Calculated properties

We ran DFT (r2SCAN) on Sn on Hf's site next to interstitial F in monoclinic HfO2 (space group P21/c) (remark: Sn_Hf–F_i(+1) can rearrange into a lower defect; Sn_Hf–F_i(+1) is lower with its parts further apart; Sn_Hf–F_i can rearrange into a lower defect; F_i(+1) can rearrange into a lower defect; F_i can rearrange into a lower defect) and found that its pair binding energy for Sn_Hf× + Fᵢ• -> (Sn_Hf–Fᵢ)• (energy released on pairing) is 0.05 eV.
We ran DFT (r2SCAN) on Al on Hf's site next to Si on Hf's site in HfZrO4 (space group Pc) (an ordered alloy) (remark: the host may rearrange around Al_Hf–Si_Hf(+2); the host may rearrange around Al_Hf(+1)) and found that its pair binding energy for Al_Hf• + Si_Hf• -> (Al_Hf–Si_Hf)•• (energy released on pairing) is 0.78 eV.
When C on Si's site next to interstitial Ni in diamond cubic Si (space group Fd-3m) is calculated with hybrid DFT (HSE06), the pair binding energy for C_Si× + Niᵢ× -> (C_Si–Niᵢ)× (energy released on pairing) is 0.12 eV.
We ran PBE0 on the (Y_Ca + La_Ca) complex in fluorite calcium fluoride (remark: the host may rearrange around La_Ca–Y_Ca(-1); the host may rearrange around Y_Ca(-1)) and found that its pair binding energy for La_Ca× + Y_Ca′ -> (La_Ca–Y_Ca)′ (energy released on pairing) is 1.22 eV.